A recoiling O atom in InGaZnO4 (layered, Ga/Zn-ordered structure, axes b < a < c, bonded to 3 In and 1 Zn, 182-atom cell at 0 K, kicked along [-0.12 -1 0.98], 48° from pointing at a bonded neighbour, on a line that passes 0.6 Å from the Ga atom 4.5 Å ahead, one trajectory after a recoil of 15.7 eV) was studied in PBEsol on r2SCAN geometries (remark: not checked against measurements; may be off, as a trajectory didn't conserve energy well), where its maximum potential energy along the trajectory relative to the perfect crystal equals 10.78 eV. Within r2SCAN molecular dynamics, a recoiling B atom in BN (hexagonal BN structure, atom with 3 N neighbours, 192 atoms at 0 K, lattice from r2SCAN+rVV10, recoil direction [0.37 -1 0.63 0.62] (58° from a bond), passing 0.6 Å from the N atom 4.1 Å along the path, one run with a 39.1 eV recoil) is found to have a potential energy relative to the perfect crystal at 2.13 fs of 3.64 eV, a potential energy relative to the perfect crystal at 2.99 fs of 5.69 eV, a potential energy relative to the perfect crystal at 4.8 fs of 9.14 eV, a potential energy relative to the perfect crystal at 6.71 fs of 12.33 eV, a potential energy relative to the perfect crystal at 10.36 fs of 16.70 eV and a potential energy relative to the perfect crystal at 14.99 fs of 24.25 eV. Within r2SCAN molecular dynamics, a recoiling Sb atom in AlSb (space group F-43m) (primary knock-on atom with 4 bonds to Al, given 14.3 eV of kinetic energy along [0.32 -0.48 1], 26° from head-on with a bonded neighbor, aimed 1.2 Å wide of the Al atom 2.4 Å ahead, one 144-atom simulation at 0 K) is found to have a potential energy relative to the perfect crystal at 863.39 fs of 8.03 eV and a potential energy relative to the perfect crystal at 1291.92 fs of 6.86 eV.